First-principles data

We ran DFT-HSE06 on tetragonal HfZr2Zn3 in P4/mmm and found that its density of states within about 0.2 eV of the Fermi level is 0.196 states/eV per atom, its shear modulus (Hill average) is 53.98 GPa, its Young's modulus (Hill average) is 139.7 GPa, its elastic constant C11 is 149.8 GPa, its elastic constant C12 is 94.96 GPa and its elastic constant C13 is 94.96 GPa.